According to PBE+D3(BJ), orthorhombic Li6Cl5I (Cmmm, #65) (remark: doubtful: it includes the strain energy of another functional's geometry) has a ΔH_f of -1.8 eV atom⁻¹. At the PBE+D3(BJ) level, orthorhombic NaBCl4 (Cmcm, #63) shows a ΔH_f of -1.4 eV atom⁻¹. According to DFT-PBEsol, orthorhombic ordered Sc0.5In0.5N (Cmmm, #65) has a ΔH_f of -0.9 eV atom⁻¹. According to optB88-vdW, PbSnSSe (R3m) has a ΔH_f of -0.6 eV atom⁻¹. According to DFT (LDA), orthorhombic PbGe9 (lead germanide) (Imm2, #44) has a ΔH_f of 0.1 eV atom⁻¹. At the DFT-r2SCAN level, monoclinic BiSbTe3 (C2, #5) (remark: doubtful: it includes the strain energy of another functional's geometry) shows a ΔH_f of -0.1 eV atom⁻¹. At the MACE-MPA-0 (machine-learned potential) level, tetragonal Li2Cr2CS (P4mm, #99) shows a ΔH_f of -0.3 eV atom⁻¹. At the RPBE level, Sn3Ge3P5N3 (P-6) (remark: doubtful: it includes the strain energy of another functional's geometry) shows a ΔH_f of 0.5 eV atom⁻¹. According to PBEsol+D3(BJ), trigonal trimagnesium diphosphide (Mg3P2) (P-3m1, #164) has a ΔH_f of -0.7 eV atom⁻¹. Experimentally, Mg3P2 (cubic, Ia-3) has a formation enthalpy of -466 kJ/mol. According to DFT-r2SCAN, tetragonal ordered Cd0.5Zn0.5O (P-4m2, #115) has a ΔH_f of -1.4 eV atom⁻¹. At the DFT-PBE level, HfNbC2 (R-3m) shows a ΔH_f of -0.8 eV atom⁻¹. According to DFT-PBE, trigonal HgZn2O3 (mercury zinc oxide) (P3m1, #156) has a ΔH_f of -1.0 eV atom⁻¹.